| Crystal | Space group | System | Method | Remark | Result | observed |
|---|---|---|---|---|---|---|
| ZrTaC₂ | P3m1, no. 156 | neutral Zr-on-Ta antisite defect (site 1 of 3), 36-atom supercell | MS-PBEl | - | DOS near EF (about ±0.4 eV) 0.255 states/eV per atom | - |
| MnB | Cmcm | Zr substituting for Mn, 1 in 12 | SOGGA | doubtful: it includes the strain energy of another functional's geometry | energy of substitution 1.26 eV | - |
| Ir7NiSnGe3 | Cm | - | GGA-PBEsol | - | E_f -0.07 eV/atom | - |
| ScCu₂Si₂ | I4/mmm, no. 139 | neutral vacancy on the Cu sublattice, relative to the pure elements, supercell of 25 atoms | PET-OMat-S (machine-learned potential) | - | formation energy 0.97 eV | - |
| BaSr2Lu4O9 | R32 | - | BEEF-vdW | doubtful | reciprocal of the direction-averaged inverse hole effective mass 0.997 m_0 | - |
| VRh₆Ga | P4/mmm, no. 123 | Ru on the Rh site (next to 8 Rh and 4 V), 1 out of 24 | r²SCAN | - | a 3.793 Å; c 7.569 Å; average of the 12 shortest interatomic distances from the doping site 2.649 Å; relative change in volume per atom 0.000 % | - |
| CrCo₂Ge Heusler alloy(110) | - | 4.0 Å thick film | HSE | - | computed Eg 0.00 eV | - |
| Y₃Cu₄Zn₂ | C2/m, no. 12 | - | SevenNet-l3i5 (machine-learned potential) | - | K0 75 GPa | - |
| half-Heusler LiGaSi(110) | - | 22.6 Å thick film | HSE | - | ionization energy 4.19 eV | - |
| HfAlC₂(110) | P4/mmm, no. 123 | 6.8 Å thick film | HISS | - | electron work function 4.80 eV | - |
| AuPd₂InSn₂ | - | slab cut parallel to the (10-10) plane, approximately 12 Å thick, indexed in the ordered unit cell, with Bi on the outermost Sn sites | vdW-DF2 | - | DOS near EF (about ±0.2 eV) 0.332 states/eV per atom | - |
| B2 ScZn(110) | - | 9.3 Å thick film | LDA | - | DOS near EF (about ±0.2 eV) 1.349 states/eV per atom | - |
| Sb₂Te₅ | - | 2D slab | LDA | - | ionization energy 5.15 eV | - |
| Ni3Cu3S8 | R-3m | - | optPBE-vdW | - | DOS near EF (about ±0.4 eV) 0.666 states/eV per atom | - |
| MnFeGa | I4mm | - | GGA-PBEsol | - | DOS near EF (about ±0.4 eV) 0.869 states/eV per atom; DOS spin polarization near EF 11.55 %; largest single-site spin moment (m_max) 0.767 μB | - |
| SrMoF₆ | P312, no. 149 | neutral Li interstitial defect, 24-atom supercell | r²SCAN | - | M_tot per cell 7 μB; largest single-site spin moment (m_max) 1.488 μB | - |
| strontium pyrotantalate (Sr₂Ta₂O₇) | Cmcm, no. 63 | Y on the Sr site (12-fold site), 1 out of 8 | r²SCAN | - | computed maximum gap around the Fermi energy 3.578 eV; computed highest occupied to lowest unoccupied eigenvalue gap 0.000 eV | undoped Sr2Ta2O7 (Cmcm): band gap = 4.5 eV |
| Hg₂Zn₈S₂Te₅Se₃ | C2, no. 5 | - | vdW-DF2 | doubtful: it includes the strain energy of another functional's geometry | formation energy referenced to the I-4m2 phases of HgZn₄SSe₄ and HgZn₄STe₄ 9.976 meV per atom | - |
| CaAu₁₀Cu₂ | P-1, no. 2 | neutral Au-on-Cu antisite defect, 26-atom supercell | HSEsol | - | DOS near EF (about ±0.4 eV) 0.225 states/eV per atom | - |
| Li₂NiO₆I | R3, no. 146 | Cu on the Ni site, 1 out of 4 | LDA | - | DOS near EF (about ±0.4 eV) 0.368 states/eV per atom; DOS spin polarization near EF 15.99 %; M_tot per cell 4.52 μB; largest single-site spin moment (m_max) 0.669 μB | - |
| Ba₂Au₂Sn | Immm, no. 71 | - | r2SCAN+SOC | - | DOS near EF (about ±0.2 eV) 0.286 states/eV per atom | - |
| scheelite strontium tungsten oxide | I4₁/a, no. 88 | Lu on the Sr site, 10% Lu doping | GGA-PBEsol | - | M_tot per cell 0.946 μB | - |
| MgNb₂S₄(001) | Pnnm, no. 58 | 6.7 Å thick film | HISS | - | computed Eg 0.58 eV | - |
| BaCuCrAs₂(100) | I-4m2, no. 119 | 6.1 Å thick film | HISS | - | computed Eg 0.00 eV | - |